Formula, Symmetry, Method, Atomic volume [A^3/atom]
BaSrHfSnO6, #47, DFT-PBE, 14.3